First-principles data

## Mo4Se7Te, sheet
Stillinger-Weber (force field) results
remark: doubtful: the cell and its end members may not have kept one structure
ΔE_mix vs. isostructural 2D MoSe2 and 2D MoTe2: 8.940 meV per atom